Calculated properties

| compound | space group | system | functional | result |
|---|---|---|---|---|
| orthorhombic Sr2Ir3AgGe4 | C222, No. 21 | neutral vacant iridium site (4-fold site), simulation box of 30 atoms | PBEsol | density of states within about 0.4 eV of the Fermi level 0.565 states/eV per atom |
| rhombohedral MgScPd4Ga2 | R-3m, No. 166 | (10-10) surface plane, slab thickness = 6.4 Å | SevenNet-0 (machine-learned potential) | surface energy 1.1 J/m2 |
| tetragonal Ga2GeTe | I-42d, No. 122 | - | GLLB-SC | electron effective mass 0.03 m_e |
| tetragonal zircon bismuth vanadium tetraoxide | I41/amd, No. 141 | yttrium atom occupying a bismuth lattice site, 1 out of 6 | DD-r2SCANH+SOC | computed widest gap near the Fermi level 3.930 eV; computed gap between filled and empty levels 3.930 eV |
| Ca2Pd3AuSi4 | P-4m2 | neutral Ca vacancy, 40-atom cell | WC | density of states within about 0.4 eV of the Fermi level 0.482 states/eV per atom |
| tetragonal Ba2IrAuGe | P4/nmm, No. 129 | (110) surface plane, slab thickness = 6.5 Å | PBEsol | work function 2.5 eV |
| monoclinic MgSnPb3Se5 | Cm, No. 8 | - | r2SCAN | volume 27 Å³/atom |
| tetragonal TiV2 | I4/mmm, No. 139 | (110) surface plane, slab thickness = 6.4 Å | r2SCAN | density of states within about 0.2 eV of the Fermi level 1.689 states/eV per atom |